Simulation summary

33R-SiC (space group R3m), -1% uniaxial strain along [1-100]; Tersoff (force field); strain energy: 1.459 meV/atom; σ (uniaxial, tension positive): -4.519 GPa
Zn4TeO7 (space group F-43m, #216); AM05; average volume per atom: 13.5 A^3/atom
NbW3S8 (space group Pmm2, #25), biaxial ε∥ = -0.5%, (010) plane; PBE+D3(BJ); first-shell S bond distance (max.): 2.446 angstrom; perpendicular strain ε⊥ along the (010) normal: 0.134 %
Si2CGe (space group R3m), +0.75% uniaxial strain along [11-20]; PET-OMat-S (machine-learned potential); strain energy: 0.303 meV/atom; σ (uniaxial, tension positive): 0.936 GPa
Ba2AlTaO6 (barium aluminum tantalate) (space group Fm-3m, #225); r²SCAN+rVV10; softest optical mode frequency at q = 0 (negative if unstable): 143.1 cm⁻¹
Hf2V2S3Se5, sheet; PBEsol; mean NN distance: 2.470 angstrom; height difference Δz between the highest and lowest atoms: 3.310 angstrom; unit-cell parameter a: 3.448 angstrom; cell parameter along the b axis: 11.94 angstrom; average nearest-neighbor distance at the 6-coordinate V site: 2.482 angstrom
FePtNi6 (space group Fm-3m, #225), -1.5% uniaxial strain parallel to [111]; PBEsol; unit-cell parameter a: 7.083 angstrom; calculated density: 11.28 g/cm3; mean NN distance: 2.488 angstrom; minimum first-shell distance around Ni: 2.488 angstrom; first-shell Ni bond distance (max.): 2.520 angstrom; average transverse strain: 0.383 %
NaScPBr (space group R3m, #160); MACE-MPA-0 (machine-learned potential); softest optical mode frequency at q = 0 (negative if unstable): 75.01 cm⁻¹
PtSi (platinum silicide) (space group Fm-3m, #225); PBEsol; near-Fermi-level density of states (DOS, window half-width ≈ 0.2 eV): 0.413 states/eV per atom; average Fermi velocity: 9.529 10⁵ m/s; G_Hill: 28.05 GPa; VRH Young's modulus: 80.09 GPa; total-energy difference E − E_Pnma: 372.7 meV/atom
SrAl2SnO6 (space group I-42m); LAK; direction-averaged hole mass mh (harmonic mean): 1.304 m_0
CaPbTi2O6 (space group Pmm2, #25); PBE (remark: without LO-TO splitting); ω_max(Γ): 757 cm⁻¹
ordered GaTe0.25Se0.75 (space group P3m1, #156), under uniaxial strain of +1% in the [0001] direction, other dimensions fixed; SevenNet-0+D3(BJ) (machine-learned potential); strain energy: 0.308 meV/atom; σ (uniaxial, tension positive): 0.368 GPa
In6Cr2SnO8 (space group Immm, #71); PBE+U; E_f: -1.44 eV per atom
MnBiFe2O6 (space group R3, #146), at a pressure of 3 GPa; PBE; near-Fermi-level density of states (DOS, window half-width ≈ 0.2 eV): 0.600 states/eV per atom; spin polarisation in the vicinity of the Fermi level: 7.39 %; maximum atom-resolved spin moment: 3.622 Bohr magnetons
IrCu3Al8 (space group C222, #21), biaxial ε∥ = -3%, (010) plane; r²SCAN; near-Fermi-level density of states (DOS, window half-width ≈ 0.4 eV): 0.321 states/eV per atom; mean in-plane stress (negative in compression): -8.057 GPa
Sb2AsPSe8, sheet; r²SCAN; mean NN distance: 2.318 angstrom; height difference Δz between the highest and lowest atoms: 4.419 angstrom; unit-cell parameter a: 6.111 angstrom; cell parameter along the b axis: 8.989 angstrom; average first-shell bond length around the Se site: 2.278 angstrom
rutile-type zirconium oxide; r²SCAN (remark: doubtful: it includes the strain energy of another functional's geometry); E_f: -3.74 eV per atom [observed: ZrO2 (α, P21/c): formation enthalpy -1097.5 kJ/mol (298 K)]
GeSc2Te4, ultrathin sheet; optB88-vdW (remark: doubtful); CBM depth below vacuum: 5.38 eV
NiCuZn2 (space group Pmmm, #47), biaxial ε∥ = -2.4%, (010) plane; vdW-DF-cx; average volume per atom: 11.9 A^3/atom
CsCdF2I (space group Pmmm), +1% biaxial strain in the (001) plane, other dimensions held; PBE+D3(BJ); CBM effective mass: 0.35 m_0
Cd3P2 (space group Ia-3); PBEsol; E_f: -0.02 eV per atom [observed: Cd3P2 (P42/nmc): formation enthalpy -100.9 kJ/mol (298 K)]
ordered Sn0.5Si0.5O2 (space group Cmmm, #65); SCAN; CBM effective mass: 0.30 m_0
NbWMo2Se8 (space group P3m1), at 8 GPa; PBE+D3(BJ); average volume per atom: 18.0 A^3/atom
ordered Hg0.5Cd0.5S (space group P3m1, #156), same cell size and shape as HgZnS2; PET-OMat-S (machine-learned potential); bulk modulus K: 88 GPa